r²SCAN run on 4H-SiC (space group P63mc), W on C's site, on the 2b site with 4 Si neighbours at a mean 1.88 Å finished: nearest-neighbour distance dNN of W (neighbour: C), charge +3 = 2.17 Å, off-center displacement of W (charge state +3) = 1.59 Å, nearest-neighbour distance dNN of W (neighbour: C), charge +2 = 2.22 Å, off-center displacement of W (charge state +2) = 1.53 Å, nearest-neighbour distance dNN of W (neighbour: Si), charge +1 = 2.23 Å, off-center displacement of W (charge state +1) = 1.12 Å
RPBE on rescaled rev-vdW-DF2 geometries run on a layer of atomic O on the Si-terminated tetragonal WSi2(112) surface, 4.8 O atoms/nm² (remark: the same calculation in rev-vdW-DF2 missed its lab check on pure metals) finished: mean adsorption energy per O atom (O taken from gaseous H2O minus H2, negative if exothermic) = -0.79 eV
r²SCAN run on amorphous indium gallium zinc oxide with an atomic ratio of In:Ga:Zn = 2:3:1, hydroxyl's H at interstitial H (charge +1) (remark: such values missed their lab check, which had only other elements; a learned potential made the glass; some sites include a lasting rearrangement of the glass) finished: average absolute value of C_Q(²H) across 8 sites = 0.249 MHz, lowest absolute value of C_Q(²H) across 8 sites = 0.192 MHz, largest absolute ²H quadrupole coupling constant C_Q among 8 sites = 0.279 MHz, ²H C_Q magnitude std. dev. (1σ, 8 sites) = 0.029 MHz
ωB97X-D3(BJ) run on gaseous SnMe3(NMe2)⁻, doublet, anion of: (dimethylamido)trimethyltin (remark: the ion is at best metastable) finished: zero point energy (ZPE) = 5.055 eV